First-principles data

Compound  Space group  Case  Theory  Remark  Surface formation energy [J m⁻²]
(011) WTeO6 surface  Imma  -  r²SCAN  may be polar  0.8
TaSbAs  C2/m  (20-3) surface  r²SCAN  -  0.8
(112) RbOCN surface  Pbcm  -  r2SCAN+rVV10  -  0.3
(001) In2Pd2Co2Zr3Sb surface  I-4m2  same orientation, cut at a different position  r2SCAN+rVV10  -  1.7
In2GePo  I-42d  (001) surface  r2SCAN+rVV10  -  0.7
(121) MnVLaB6 surface  Imm2  -  r²SCAN  -  2.1
(0001) SnAt2 surface  P-3m1  -  r²SCAN  -  0.0
(001) K2NiF4-type Ca2GeO4 surface  I4/mmm  -  r²SCAN  -  1.0
(11-2) OsAlCa2O6 surface  P21/c  -  r²SCAN  -  1.7
InGe2As  I-42d  (111) surface  r2SCAN+rVV10  -  0.8
(310) ordered SnTe0.25S0.75 surface  Pm-3m  -  r2SCAN+rVV10  perhaps lowered by a distortion  0.2
(121) LiO3 surface  Imm2  -  r²SCAN  may be polar  0.3
(113) ThPtO surface  P4/nmm  -  r²SCAN  -  1.3
(01-15) IrScBiO6 surface  R3  -  r²SCAN  -  0.8
(010) Li5PS4Cl2 surface  Amm2  -  r²SCAN  -  0.2
(021) MgBa2Se4 surface  C222  -  r2SCAN+rVV10  -  0.4
(100) ordered W0.8Mo0.2 surface  I4/m  -  r²SCAN  -  3.8
MnFeGe  P-3m1  (11-20) surface  r²SCAN  -  1.4
(01-15) HfLi2TeO6 surface  R3  -  r2SCAN+rVV10  -  1.7
chalcopyrite CuAlS2  I-42d  (101) surface  r²SCAN  -  0.6
(012) Th4Sr2H13 surface  Pmm2  -  r²SCAN  -  1.0
Fe3PtN  Pm-3m  (211) surface  r²SCAN  -  2.0
(10-12) ordered Sc0.25In0.75N surface  P63mc  -  r²SCAN  may be polar  1.8
(20-1) Re4Al6La6Sr6Ba3O35 surface  C2/m  -  r²SCAN  may be polar  1.7